Simulation summary

[PBE] W3ZrGeSi7 (space group I4mm): enthalpy of formation = -0.3 eV/atom
[PET-OMat-S (machine-learned potential)] Ti3Pd3Ga2B (space group Amm2): enthalpy of formation = -0.5 eV/atom
[PBE+U] Ba4V7O16 (space group I-43m): enthalpy of formation = -2.7 eV/atom
[MACE-MPA-0 (machine-learned potential)] GeSb2Se4 (space group I-4m2): enthalpy of formation = -0.2 eV/atom